BaGdNbO6Sr (#4) / r2SCAN+rVV10 / density: 6.44 g/cm³ / energy above competing phases: 10 meV/atom / cohesive energy: 6.63 eV/atom
O12Pu6Zr (#148) / r2SCAN / density: 10.38 g/cm³ / energy above competing phases: -8 meV/atom / cohesive energy: 6.69 eV/atom / states at Fermi level: 0.92 per eV per atom
O6PbSb2 (#62), no spin / r2SCAN / density: 7.59 g/cm³ / cohesive energy: 4.28 eV/atom
S2ScTl (#194) / r2SCAN / density: 5.61 g/cm³ / energy above competing phases: -20 meV/atom / cohesive energy: 4.60 eV/atom
AsFeMn (#189) / r2SCAN / density: 7.26 g/cm³ / energy above competing phases: 91 meV/atom / cohesive energy: 3.79 eV/atom / states at Fermi level: 0.40 per eV per atom
Co4GeMn3 (#139) / r2SCAN / density: 8.55 g/cm³ / energy above competing phases: 37 meV/atom / cohesive energy: 4.25 eV/atom / states at Fermi level: 0.63 per eV per atom
NdRhZn (#62) / r2SCAN / density: 8.72 g/cm³ / energy above competing phases: -27 meV/atom / states at Fermi level: 0.47 per eV per atom
Ag2HgPbS3Se (#8) / r2SCAN+rVV10 / density: 6.43 g/cm³ / energy above competing phases: 121 meV/atom / cohesive energy: 2.93 eV/atom / states at Fermi level: 0.04 per eV per atom
orthorhombic CaO3Sn / r2SCAN / density: 5.55 g/cm³ / energy above competing phases: -23 meV/atom / cohesive energy: 5.25 eV/atom; vs observed: density 5.572 g/cm³ (perovskite type, X-ray cell volume)
N4Sc3Ta (#65) / r2SCAN+rVV10 / density: 7.05 g/cm³ / energy above competing phases: 35 meV/atom / cohesive energy: 7.08 eV/atom / states at Fermi level: 0.21 per eV per atom
Ba17Cr12S36Sn (#1) / HSE06 / density: 4.49 g/cm³ / energy above competing phases: 52 meV/atom
NaPt2Se3 (#186) / r2SCAN+rVV10 / density: 8.09 g/cm³ / energy above competing phases: -13 meV/atom / cohesive energy: 4.22 eV/atom
ErPd5Si (P4/mmm) / r2SCAN / density: 10.74 g/cm³ / energy above competing phases: -19 meV/atom / states at Fermi level: 0.14 per eV per atom
Fe3BO6 (Pnma) / r2SCAN+U / density: 4.74 g/cm³ / energy above competing phases: 3 meV/atom
Pd2Ti (#139) / PBEsol / density: 9.68 g/cm³ / energy above competing phases: 18 meV/atom / states at Fermi level: 0.69 per eV per atom
NbIrMoS7 (C2/m), no spin / r2SCAN+D4 / density: 5.47 g/cm³ / states at Fermi level: 0.207 per eV per atom
InRh6Ti5 (#164) / r2SCAN+rVV10 / density: 8.94 g/cm³ / energy above competing phases: 23 meV/atom / cohesive energy: 5.95 eV/atom / states at Fermi level: 1.03 per eV per atom
Fe5Ir4 (#139) / r2SCAN / density: 14.65 g/cm³ / energy above competing phases: 138 meV/atom / cohesive energy: 5.81 eV/atom / states at Fermi level: 0.76 per eV per atom
HgMgSe4Zn2 (#121) / r2SCAN / density: 5.54 g/cm³ / energy above competing phases: 20 meV/atom / cohesive energy: 2.74 eV/atom
S5SbTe (#1) / r2SCAN+rVV10 / density: 3.34 g/cm³ / energy above competing phases: 106 meV/atom / cohesive energy: 2.96 eV/atom
In2OY5 (#62) / r2SCAN+rVV10 / density: 5.70 g/cm³ / energy above competing phases: 88 meV/atom / cohesive energy: 4.84 eV/atom / states at Fermi level: 0.52 per eV per atom
SmGaTe2 (R-3m) / HSE06+D3 / density: 6.59 g/cm³ / energy above competing phases: 127 meV/atom
BiNd3O6 (#148) / r2SCAN / density: 7.09 g/cm³ / energy above competing phases: 59 meV/atom
YIn3N4 (Cm) / r2SCAN / density: 6.26 g/cm³ / energy above competing phases: 76 meV/atom